Computed values

formula, space group, theory, result
Al4FeY, "Pmma, #51", DFT-r2SCAN, resistivity times mean free path along worst axis 46.9 ×10⁻¹⁶ Ω m²
InAgNi, "Cmcm, #63", DFT-r2SCAN, resistivity times mean free path along worst axis 11.9 ×10⁻¹⁶ Ω m²
Ir3NpRb2O12, "R-3m, #166", DFT-r2SCAN, resistivity times mean free path along worst axis 186 ×10⁻¹⁶ Ω m²; spin polarisation of current -9 %
In2Au10Ba, "Fmmm, #69", DFT-r2SCAN, resistivity times mean free path along worst axis 28.2 ×10⁻¹⁶ Ω m²
CuRhLaP2, "I-4m2, #119", DFT-r2SCAN, resistivity times mean free path along worst axis 21.0 ×10⁻¹⁶ Ω m²
AlRh9V2, "P4/mmm, #123", DFT-r2SCAN, resistivity times mean free path along worst axis 15.7 ×10⁻¹⁶ Ω m²
AuPt8B5, "C2/m, #12", DFT-r2SCAN, resistivity times mean free path along worst axis 25.3 ×10⁻¹⁶ Ω m²
Pt2Mg3Sr, "C2/m, #12", DFT-r2SCAN, resistivity times mean free path along worst axis 35.3 ×10⁻¹⁶ Ω m²